DFT results

vdW-DF2 predicts that RhRuMnGe in No. 216 (remark: without LO-TO splitting) has a highest zone-center phonon of 206 cm⁻¹.
r2SCAN meta-GGA predicts that Ag4ZnCuAl2 in Cmmm has a lowest optical phonon at the zone centre (negative if imaginary) of 20.47 cm⁻¹.
DFT (PBEsol) gives SrNiSO6 in P312 an elastic constant C13 of 67.81 GPa, an elastic constant C33 of 171.7 GPa, an elastic constant C44 of 50.27 GPa, a Poisson's ratio (Hill average) of 0.288, a longitudinal speed of sound in a polycrystal of 6.901 km/s and a transverse speed of sound in a polycrystal of 3.765 km/s.
r2SCAN meta-GGA predicts that NiSrSeO₆ in No. 149 (at p = 2 GPa) has a lattice constant a of 4.820 Å, a lattice constant c of 5.393 Å, a density of 4.915 g/cm³, a mean distance to the nearest neighbour of 1.876 Å, a shortest distance from Ni to its first shell of neighbours of 1.854 Å and a longest distance from Ni to its first shell of neighbours of 1.854 Å.
PET-OMAD-S (machine-learned potential) gives PtHfSi in No. 216 an elastic Debye temperature of 280.8 K.
SevenNet-0 (machine-learned potential) predicts that Ta₂SrBaN₂O₄ in No. 107 has a volume of 14 Å³ per atom.
HSE06 hybrid DFT predicts that MoW₃C₄ in No. 38 has a density of states within about 0.2 eV of the Fermi level of 0.114 states/eV per atom.
r2SCAN meta-GGA gives HfTaTiSi6 in P2 a density of 7.189 g/cm³, a mean distance to the nearest neighbour of 2.579 Å, a lattice constant a of 4.791 Å, a lattice constant b of 6.646 Å, a lattice constant c of 4.805 Å and a β of the conventional cell of 119.6 °.
r2SCAN meta-GGA gives Ta₂AsPO₁₀ in No. 115 (remark: doubtful: the cell and its end members may not have kept one structure) an energy of mixing from TaPO5 and TaAsO5 in the P4/nmm structure of 13.20 meV/atom.
PET-MAD-S 1.6 (machine-learned potential) gives Al5P4Sb in Imm2 a volume of 22 Å³ per atom.
DFT (PBEsol) gives ZnCa₃O₄ in No. 65 (-2.4% [001] uniaxial strain, lateral dimensions fixed) an energy relative to the unstrained cell of 5.307 meV/atom and a uniaxial stress, positive in tension of -5.810 GPa.
r2SCAN meta-GGA gives AuPtW in No. 107 a formation energy of 0.0 eV per atom.
SevenNet-0 (machine-learned potential) predicts that Zr4TiHfN6 in P3m1 has a formation energy of -1.7 eV per atom.
r2SCAN meta-GGA predicts that In₄Ni₃Co in No. 229 has a magnetic moment of 0.2 μB per atom.
SevenNet-0 (machine-learned potential) predicts that AlIn₂LiCl₆ in No. 225 has a formation energy of -1.4 eV per atom.
AM05 gives In₂Au₂Y in No. 139 (remark: doubtful: it includes the strain energy of another functional's geometry) a formation energy of -0.5 eV per atom.
SG4 gives D022 Ni₃V a lowest optical phonon at the zone centre (negative if imaginary) of 216.6 cm⁻¹.
r2SCAN+SOC gives YZr2N3 in I4/mmm (+1% biaxial strain in the (001) plane) a volume of 13 Å³ per atom.
DFT (PBEsol) gives Mg2Zn3O5 in Imm2 a mean electronic relative permittivity of 4.086 and a long-wavelength refractive index (mean over directions) of 2.021.
HSE06 hybrid DFT gives vanadium aluminium carbide MAX phase in No. 194 (-1% uniaxial strain parallel to [11-20]) (remark: without LO-TO splitting) a highest zone-center phonon of 724 cm⁻¹.
r2SCAN meta-GGA gives Mo₂NbSi₆ in No. 21 (ε_biax = +2% in the (001) plane) a density of states within about 0.2 eV of the Fermi level of 0.267 states/eV per atom, an energy relative to the unstrained cell of 14.13 meV/atom and a mean in-plane stress, positive in tension of 7.858 GPa.
HSE06 hybrid DFT gives Pt₄Ru in No. 87 a density of states within about 0.2 eV of the Fermi level of 0.807 states/eV per atom, a shear modulus (Hill average) of 112.2 GPa, a Young's modulus (Hill average) of 298.8 GPa, an elastic constant C11 of 428.9 GPa, an elastic constant C12 of 218.0 GPa and an elastic constant C13 of 235.6 GPa.
DD-r2SCANH gives TlGeSbBr₆ in No. 149 a computed smallest direct gap of 3.322 eV.
HSE06 hybrid DFT gives InZnY₂ in No. 123 (+2.4% [001] uniaxial strain, lateral dimensions fixed) a computed band gap of 0.0 eV.